Calculated properties

Formula & System & Method & Remark & Result \\
\hline
gaseous SnBr3 & name: tin tribromide & G0W0@ωB97X-D3(BJ)//ωB97X-D3(BJ) & not checked against measurements & binding energy of occupied level 7, counted from the highest, with levels of like energy grouped 12.6 eV; binding energy of occupied level 8, counted from the highest, with levels of like energy grouped 12.9 eV; binding energy of occupied level 9, counted from the highest, with levels of like energy grouped 16.0 eV; binding energy of occupied level 10, counted from the highest, with levels of like energy grouped 16.5 eV; binding energy of occupied level 11, counted from the highest, with levels of like energy grouped 24.1 eV; binding energy of occupied level 12, counted from the highest, with levels of like energy grouped 24.5 eV \\
gaseous TaCl3(NMe2) & name: trichloro(dimethylamido)tantalum & G0W0@ωB97X-D3(BJ)//ωB97X-D3(BJ) & not checked against measurements & binding energy of occupied level 7, counted from the highest, with levels of like energy grouped 12.4 eV; binding energy of occupied level 8, counted from the highest, with levels of like energy grouped 12.7 eV; binding energy of occupied level 9, counted from the highest, with levels of like energy grouped 12.9 eV; binding energy of occupied level 10, counted from the highest, with levels of like energy grouped 13.0 eV; binding energy of occupied level 11, counted from the highest, with levels of like energy grouped 13.1 eV; binding energy of occupied level 12, counted from the highest, with levels of like energy grouped 13.6 eV \\
gaseous (SiF3)2O & name: hexafluorodisiloxane & G0W0@ωB97X-D3(BJ)//ωB97X-D3(BJ) & - & binding energy of occupied level 7, counted from the highest, with levels of like energy grouped 19.1 eV; binding energy of occupied level 8, counted from the highest, with levels of like energy grouped 19.6 eV \\
gaseous CoCl2(PMe3) & name: dichloro(trimethylphosphine)cobalt & G0W0@ωB97X-D3(BJ)//ωB97X-D3(BJ) & not checked against measurements & binding energy of occupied level 7, counted from the highest, with levels of like energy grouped 10.8 eV; binding energy of occupied level 8, counted from the highest, with levels of like energy grouped 10.9 eV; binding energy of occupied level 9, counted from the highest, with levels of like energy grouped 11.0 eV; binding energy of occupied level 10, counted from the highest, with levels of like energy grouped 11.0 eV; binding energy of occupied level 11, counted from the highest, with levels of like energy grouped 11.2 eV; binding energy of occupied level 12, counted from the highest, with levels of like energy grouped 11.4 eV \\
gaseous RhS & name: rhodium monosulfide & G0W0@ωB97X-D3(BJ)//ωB97X-D3(BJ) & not checked against measurements & binding energy of occupied level 7, counted from the highest, with levels of like energy grouped 11.7 eV; binding energy of occupied level 8, counted from the highest, with levels of like energy grouped 12.3 eV; binding energy of occupied level 9, counted from the highest, with levels of like energy grouped 19.7 eV; binding energy of occupied level 10, counted from the highest, with levels of like energy grouped 21.2 eV \\